{"formula": "non-crystalline Ga-Zn oxide of metal composition Ga:Zn = 1:2", "case": "Zn atom (bonded to 4 O; to 3 O without the defect; 2.59 Å from the defect) at an O vacancy with one H 2.1 Å away (charge +1; as H on metal; the missing O was bonded to 3 Ga; the metals nearest to the vacant site are Ga at 1.9 Å, Ga at 2.2 Å, Ga at 2.4 Å, Zn at 2.6 Å and Zn at 2.7 Å)", "xc": "LAK on r2SCAN geometries", "remark": "such values missed their lab check; a learned potential made the glass", "nuclear quadrupole coupling constant C_Q of ⁶⁷Zn [MHz]": 35.4}
{"formula": "cubic Ga₃AlP₄", "sg": "P4̄3m, cubic", "case": "Nb incorporated on the Al sublattice, ordered alloy, under the most favorable growth conditions for the defect, Δμ_Nb = -1.22 eV and Δμ_Al = -0.5 eV relative to the elemental phases", "xc": "r2SCAN with HSE06 band edges", "remark": "the defect may not keep this charge in a larger cell; not checked against measurements", "ΔE_f(q = -2) with the Fermi energy at the VBM [eV]": 7.51}
{"formula": "wurtzite ZnO", "case": "Co incorporated on the Zn sublattice, charge state +1, 4 unpaired electrons", "xc": "HSE06", "smallest eigenvalue of the on-site force-constant matrix of Co [eV/Å²]": 13.6, "Co self-force constant in the principal direction of intermediate stiffness [eV/Å²]": 13.6, "on-site IFC of Co (stiffest axis) [eV/Å²]": 23.1}
{"formula": "adsorbed Zn 5-mer on O-modified Ru(0001) (2×2 adlayer, θ = 1/4, hcp threefold sites)", "case": "most stable 3D or vertical isomer", "xc": "r2SCAN+rVV10", "remark": "the slab's magnetism may be an artefact", "shortest Zn-Zn distance in the cluster [Å]": 2.40, "minimum distance to surface Ru atoms [Å]": 2.45, "cluster charge by Bader (QTAIM) partitioning [e]": 1.04, "Hirshfeld-partitioned net spin moment on the supported cluster [μB]": 0.0, "cluster–support adhesion energy, E_adh (gas-phase cluster fixed in the adsorbed geometry as reference, positive for binding) [eV]": 7.07}
{"formula": "BCl₃ on α-Al₂O₃(0001) chlorinated to 5.1 terminal Cl per nm², with 5.1 bridging OH per nm²", "case": "associative (non-dissociative) adsorption at 0.73 nm⁻²", "xc": "r2SCAN+rVV10", "surface deformation energy [eV]": 0.00, "E_def(adsorbate) [eV]": 0.00, "interaction energy of the strained adsorbate and surface in the distortion/interaction analysis [eV]": -0.22, "E_ads,nl (nonlocal dispersion part of the adsorption energy) [eV]": -0.16, "change in zero-point energy upon adsorption [eV]": 0.01, "highest harmonic wavenumber of the adsorbate [cm-1]": 948}
{"formula": "gaseous Ru((CH3)3CNH)Cl3", "xc": "PBE0-D3(BJ)//ωB97X-D3(BJ)", "E(triplet) − E(singlet) [kJ/mol]": 25.2}
{"formula": "(111) face of TiN with NH filling all positions of the missing next nitrogen layer", "case": "surface Ti atom (bonded to 3 N, and to N of the adsorbate; 0.7 Å above the adsorbate-free surface's top heavy atom) beside intact adsorbed NH2, surface coverage 1.08 nm⁻²", "xc": "r2SCAN on r2SCAN+rVV10 geometries", "remark": "an idealized termination; at best metastable, as a reacted form is lower; a bond of the surface opens", "Bader atomic charge q(Ti) in the electronic ground state [e]": 2.09, "Bader charge on core-ionised Ti, counting the hole's positive charge [e]": 1.73}
{"formula": "monoclinic ZrO₂", "sg": "P2₁/c, monoclinic", "case": "W incorporated on the Zr sublattice, charge 0, spin 1, about C1 symmetry, nucleus: Zr with 7 O at 2.06 to 2.26 Å, 3.45 Å from the atom with the most spin", "xc": "PBEsol on HSE06 geometries", "remark": "hardly checked against measurements for such a metal; the isotropic part lacks core polarization", "⁹¹Zr anisotropic hyperfine coupling constant b (A∥ = a + 2b) [MHz]": -0.39}
{"formula": "single interstitial Co atom in a-ZrSiO₄", "case": "charge +3 e, most stable site in each amorphous cell, cell-averaged", "xc": "r2SCAN", "remark": "a learned potential made the glass", "Bader effective charge of Co, positive for electron loss [e]": 1.65, "total spin moment of the cell [μB]": 4}
{"formula": "cubic Al₄Sb₃As", "sg": "P4̄3m, cubic", "case": "Sr incorporated on the Al sublattice, alloy with ordered site occupancies", "xc": "DD-RSH-CAM", "closest strontium–arsenic distance, charge state 0 [Å]": 2.87, "off-centre displacement of the Sr atom at charge 0 [Å]": 0.83, "closest strontium–arsenic distance, charge state -1 [Å]": 2.91, "off-centre displacement of the Sr atom at charge -1 [Å]": 0.69}
{"formula": "Cl-loss channel forming WFCl₃⁻ in DEA to gaseous WFCl₄", "xc": "CCSD(T)//ωB97X-D3(BJ)", "remark": "not checked against measurements", "thermodynamic threshold energy at 0 K [eV]": 0.68}
{"formula": "H-terminated 4H-SiC(0001̄), one H per top C atom", "case": "etch step (*Si)3CH + Cl(g) → (*Si)3C• + HCl(g) (Cl• taking H), simulation cell with a 0.98 nm² cross-section parallel to the surface", "xc": "RPBE//r2SCAN+rVV10", "remark": "not checked against measurements; on the hexagonally stacked one of this polytype's two terraces; the gas has taken charge in one state, which semilocal DFT tends to put too low; without the halogen atom's spin-orbit coupling", "initial-state adsorption energy E_ads (negative values indicate binding) [eV]": -1.05}
{"formula": "Ge(001)-(2×1):H surface, apart from the reacting sites", "case": "reaction SiH2Cl2(g) → SiH2Cl* + Cl* (dissociative adsorption; SiH2Cl goes to the Ge atom and Cl to the B atom) at the two atoms of one dimer (bare Ge and bare B), cell cross-section 2.56 nm² parallel to the surface", "xc": "transition-state theory on RPBE//r2SCAN+rVV10", "remark": "r2SCAN+rVV10 missed its lab check on barriers", "log10 of the number of barrier crossings per second per free site from the gas at 1 Torr, 300 °C": -5.0, "log10 of the number of barrier crossings per second per free site from the gas at 1 Torr, 400 °C": -4.0, "log10 of the number of barrier crossings per second per free site from the gas at 1 Torr, 500 °C": -3.3}
{"formula": "the reaction CH2OH* → HCHO* + H* on Al-terminated NiAl(100)", "xc": "RPBE//rev-vdW-DF2", "E_TS − E_IS, with the adsorbed reactant as initial state [eV]": 0.52}
{"formula": "gaseous Ge(MeCp)2", "case": "name: bis(methylcyclopentadienyl)germanium", "xc": "PBE0-D3(BJ)//ωB97X-D3(BJ)", "remark": "not checked against measurements", "first vertical ionization energy [eV]": 7.44, "adiabatic ionization energy (rearranged cation) [eV]": 6.88, "AEA (anion rearranges) [eV]": 0.28, "vertical detachment energy of the rearranged anion [eV]": 1.35}
{"formula": "gaseous Pd(PF3)3", "case": "name: tris(trifluorophosphine)palladium", "xc": "binary-encounter-Bethe (BEB) theory on G0W0 levels//ωB97X-D3(BJ)", "remark": "not checked against measurements", "maximum total electron-impact ionization cross section [Å²]": 23.7, "electron energy at the peak of the ionisation cross section [eV]": 104}